crystal; space group; functional; remark; top optical phonon [cm⁻¹]
C5H7CdCl2N3O3; P-1; r²SCAN+rVV10; without LO-TO splitting; 3708
RbNa₂TaSe₄; I4̄2m; r²SCAN+rVV10; "has imaginary modes; without LO-TO splitting"; 276